gaseous SnCl2Br, name: bromodichlorotin | binary-encounter-Bethe (BEB) theory on Hartree-Fock orbitals with an ωB97M-V threshold (remark: not checked against measurements) | total cross section for ionization by electron impact at 70 eV 13.3 Å² | total cross section for ionization by electron impact at 100 eV 12.6 Å² | total cross section for ionization by electron impact at 200 eV 9.47 Å² | total cross section for ionization by electron impact at 500 eV 5.33 Å² | total cross section for ionization by electron impact at 1000 eV 3.17 Å²
InGaZnO4 (R3m) with [Sn_In] = 4.9×10²⁰ cm⁻³ (4% of all In sites), layered Ga/Zn ordering, periodically repeated neutral impurities, r2SCAN lattice of the pure host crystal, spin-orbit coupling not included | LAK on r2SCAN geometries (remark: not checked against measurements) | VBM shift upon doping, with host-core alignment 0.002 eV | spectral weight PKm(k) of the valence band edge state 100 % | fraction of the valence band edge state on tin 0.0 % | CBM shift upon doping, with host-core alignment -0.048 eV | fraction of spectral weight preserved at the conduction band edge 99 % | tin character of the conduction band edge 1.7 %
reaction cyclo[CCCHCHCH]* → CHCHCHCC* on Mo/N-terminated β-Mo2N(001) | rev-vdW-DF2 | C–C distance at the transition state (breaking bond) 2.07 angstrom | ν‡ (magnitude of the imaginary frequency, fixed slab) 422 cm^-1 | net adsorbate charge at the transition state from Bader analysis -1.40 e | ZPE correction to Ea,fwd -0.08 eV
polar o-ZrO2 with 6.25% of the cations replaced by Sc and 1.56% of the O sites left vacant as compensation, film orientation (111), biaxial strain -3%, one Zr30Sc2O63 SQS, switching path: uniform, via tetragonal | r2SCAN+rVV10 (remark: not checked against measurements) | energy of the polarization-reversed state with respect to the starting state, for a fixed dopant arrangement -2.4 meV per formula unit | spontaneous polarization Ps (half the switched charge along c) 52.9 μC/cm² | spontaneous polarization Ps perpendicular to the film plane 31.9 μC/cm²
F-terminated m-ZrO2(-111) (18.0 F nm⁻²), reaction Zr* + 4 F* + 3 HBr(g) → Zr vacancy + ZrFBr3(g) + 3 HF(g) at a top Zr atom (originally bonded to already come out onto the surface, 6.4 Å from its site, and has 6 F), 1.33 nm² cell of a rebuilt version of the surface | r2SCAN+rVV10 (remark: this method missed its lab check on which materials etch; the surface has many rebuilt forms, and lower ones may exist; the surface is metastable, as it has a lower form) | overall reaction energy per atom removed 3.06 eV
gaseous GaBr3(NCMe)⁻, doublet, in loosely held pieces, anion of: (acetonitrile)tribromogallium | ωB97X-D3(BJ) | q_Hirshfeld(Ga) 0.13 e | Hirshfeld atomic charge of each Br -0.34 e | Hirshfeld atomic spin population of gallium 0.64 | Hirshfeld atomic spin population of each Br 0.12
Mo3Al (Pm-3n), F trapped at a vacancy of Al, F next to 5 Mo, including the vacancy's formation, F taken from F2 gas, removed Al referred to the pure element | r2SCAN meta-GGA (remark: not checked against measurements) | solution energy without ZPE correction 2.28 eV | solution energy E_sol including zero-point energy 2.30 eV
gaseous NiCl2(C2H4), name: dichloro(ethylene)nickel | ωB97M-V//ωB97X-D3(BJ) (remark: not checked against measurements) | vertical ionisation energy (VIE) 10.34 eV | adiabatic IP (cation undergoes rearrangement) 9.40 eV | vertical electron affinity 2.46 eV | adiabatic electron affinity 2.79 eV | negative-ion vertical detachment energy 3.18 eV
amorphous HfO2 surface bearing 6.7 OH groups per nm², tetrakis(dimethylamido)hafnium adsorbed on a full inhibitor layer of ethanol (bound by EtOH + OH* → C2H5O* + H2O; 5.9 per nm²), simulation cell cross-section 1.19 nm² | HSE06-D3(BJ)//r2SCAN+rVV10 (remark: not checked against measurements; one patch of a glass that a learned potential made) | E_ads of the molecule (negative = bound) -0.92 eV
baddeleyite (ZrO2), Fe on the Zr site, charge -1, spin 5/2, about C1 symmetry, nucleus: O with 1 Fe at 1.97 Å and 2 Zr at 2.07 to 2.14 Å, 1.97 Å from the atom with the most spin | r2SCAN on HSE06 geometries (remark: in a test radical the isotropic part was over 25% off the all-electron value) | isotropic ¹⁷O hyperfine constant A_iso -15.3 MHz | ¹⁷O anisotropic HFCC A_aniso (A∥ = A_iso + 2A_aniso) -2.42 MHz
Al-doped, O-deficient anatase TiO2 (2 Al_Ti + 1 V_O in 8 f.u.), lowest arrangement found, (101) film at 0% biaxial strain, space group P-1, the ideal anatase cell's axes | PBEsol on r2SCAN+rVV10 geometries (remark: not checked against measurements; the anatase cell is partly reconstructed; for one orientation of the dopants) | mean Al Born charge Z* parallel to a 3.39 e | average Born effective charge of Al along the b axis 2.79 e | Born effective charge along c averaged over all Al ions 3.63 e | mean Ti Born charge Z* parallel to a 5.12 e | average Born effective charge of Ti along the b axis 5.16 e | Born effective charge along c averaged over all Ti ions 4.95 e
gas-phase reaction ZrCl4 + H2S → ZrCl3(SH) + HCl | transition-state theory on ωB97M-V//PBE0-D3(BJ) (remark: not checked against measurements; the saddle lies below the separated products; the barrier from the reactants' complex may be much higher) | lg(k′/s⁻¹) at 200 °C and 100 Pa coreactant partial pressure, pseudo-first-order -4.2 | lg(k′/s⁻¹) at 300 °C and 100 Pa coreactant partial pressure, pseudo-first-order -2.9 | lg(k′/s⁻¹) at 400 °C and 100 Pa coreactant partial pressure, pseudo-first-order -1.9
isolated neutral Co–Br atom pair, state: lowest found, energy reference: free atoms | scalar-relativistic LDA (remark: not checked against measurements) | V(r = 1.2 Å) 35.23 eV | V(r = 1.3 Å) 20.32 eV | V(r = 1.4 Å) 10.86 eV | V(r = 1.5 Å) 4.814 eV | V(r = 1.6 Å) 0.987 eV | V(r = 1.8 Å) -2.801 eV
isolated neutral C–Ni atom pair, Ni → C (at rest), vs. E_lab, classical scattering on the repulsive part of V(r), lowest state found | scalar-relativistic r2SCAN (remark: not checked against measurements) | Sn(E = 589 eV) 294 eV Å² | Sn(E = 1766 eV) 526 eV Å² | Sn(E = 5887 eV) 841 eV Å² | Sn(E = 17660 eV) 1040 eV Å²
Zr-substituted wurtzite Al0.75Sc0.25N (cation-site fraction 6.25%) with compensating cation vacancies (cation-site fraction 2.08%), (0001) film, -1% epitaxial strain, one Al32Sc12Zr3N48 SQS supercell | DFT (PBEsol) (remark: not checked against measurements) | a-axis length 3.251 angstrom | unit-cell parameter c 4.971 angstrom
trivalent silicon center (nearest neighbors: two Si, one O) near the interface in HfO2/Si(001) with an interfacial layer of nitrided SiO2, 0.4 Å into the Si from interface 4, the lower (001) face of Si against SiO2, total charge 0, reaction: Si• + H2 → Si-H + H | HSE06 hybrid DFT (remark: one path at one site in one model; the released atom ends up bonded, not free; this method missed its lab check) | initial-state energy relative to the isolated neutral dangling bond and gas-phase H2 0.01 eV | reaction energy ΔEr with non-interacting reactants and non-interacting products 0.88 eV
aqueous conversion of [SiF3(OH)(H2O)] (trigonal bipyramidal, singlet) to [SiF3(OH)] (tetrahedral, singlet), H₂O(l) used to balance the equation | LC-ωPBE-D3(BJ)/SMD//B3LYP-D4 with no outer waters (remark: not checked against measurements) | ΔG⦵ at 25 °C -13.1 kJ/mol
an N vacancy near the interface of Si3N4 on the polar faces of Al0.25Ga0.75N, 4.0 Å into the amorphous Si3N4 from interface 2, the N face, (000-1), of Al0.25Ga0.75N against Si3N4, at a site bonded to 3 Si | HSE06 hybrid DFT (remark: one site in one model; a metastable level; the defect moves or rebonds away from this site; this method missed its lab check; includes rebonding) | ε_vert(0→-1) − E_VBM(Al0.25Ga0.75N) 4.48 eV | relaxation energy after the vertical transition from charge 0 to -1 1.61 eV | ε_vert(-1→0) − E_VBM(Al0.25Ga0.75N) 1.22 eV | relaxation energy after the vertical transition from charge -1 to 0 1.64 eV | ΔQ between the relaxed geometries of charge states 0 and -1 8.1 amu^½ Å
Si–N bond cleavage by F⁻ in the silicon nitride cluster model Si(NH2)2(OH)-NH2 in aqueous solution, plus 3 explicit H2O, etchant conc. 1 M, proceeding associatively | r2SCAN-D4/SMD//B3LYP-D4 (remark: this method missed its lab check) | relative Gibbs energy of the pre-reactive complex (25 °C, separated reactants as zero) 8.9 kJ/mol | free energy of the Si–F bond-forming transition state TS1 relative to the isolated reactants at 25 °C 53.8 kJ/mol | Gibbs free energy of the first intermediate (adduct) relative to the separated reactants at 25 °C 34.4 kJ/mol | Gibbs energy ΔG of transition state 2 (transfer of hydrogen) relative to the infinitely separated reactants at 25 °C 33.8 kJ/mol | ΔG of the second intermediate vs. separated reactants (adduct, 25 °C) 22.5 kJ/mol | G_rel of the 3rd TS (Si–N bond scission with H transfer, T = 25 °C, zero at isolated reactants) 27.0 kJ/mol
bare W(110), reaction SiH(NMe2)3 → Si(NMe2)3* + H* (SiH(NMe2)3 = tris(dimethylamino)silane) at a full inhibitor layer of aniline (bound by aniline → C6H6N* + ½ H2; 2.0 per nm²), 1.48 nm² cell, gas at 10 Pa | transition-state theory on rev-vdW-DF2//r2SCAN+rVV10 (remark: not checked against measurements; with estimated vibrations) | lg(k_rev/s⁻¹), T = 250 °C 8.4 | log10 of the reactive sticking probability at 250 °C -6.7
tetragonal (P42/nmc) ZrO2 with N on 3.12% of the anion sites and H on 3.12% of the anion sites, stress-free, Zr32O60N2H2 cell | r2SCAN meta-GGA (remark: not checked against measurements) | ε∞ (mean) 5.25
O-covered Ge(100) at 0.8 O atoms/nm², starting from the clean p(2×2) buckled-dimer surface, removal of one surface atom as GeO(g), 1.28 nm^2 surface supercell | rev-vdW-DF2//r2SCAN+rVV10 (remark: not checked against measurements; a rebuilt layer, which a real surface needn't reach; an upper bound) | energy required for removal at the least strongly held site found, any ligands being taken from the surface 2.75 eV
gaseous GaF2(NMe2) | HSE06-D3(BJ)//r2SCAN+rVV10 (remark: only r2SCAN+rVV10 has a lab check's verdict) | E_dim per dimer (negative = bound) -2.54 eV
antipolar orthorhombic (Pbca) ZrO2 with Ce on 6.25% of the cation sites, clamped to the polar phase's (111) plane at -3% biaxial strain, in its own lowest orientation, one quasi-random Zr30Ce2O64 cell | HSE06 on r2SCAN+rVV10 geometries (remark: not checked against measurements) | highest occupied level relative to that of the polar Pca2_1 film, aligned at the anions -0.12 eV | conduction band minimum relative to that of the polar Pca21 film (aligned at the anions) 0.07 eV